The reaction Ge-Ge + NH3 → Ge-NH2 + H-Ge of one molecule with one Ge-Ge bond in a-GeSe (at one 2.6 Å bond picked as typical, with the attacked Ge bonded to 3 Se and 1 Ge, and the leaving Ge to 2 Se and 1 Ge at angles of 94° and 103° to the bond, in the product) was studied in r2SCAN+rVV10 (remark: a learned potential made the glass; the attacked bond doesn't fully break), where its interatomic distance between the attacked and leaving germanium atoms equals 2.51 Å, its Ge–N_mol distance at the attacked Ge equals 1.85 Å, its distance between the N of the molecule and the transferred H equals 2.76 Å and its leaving Ge–transferred H separation equals 1.55 Å.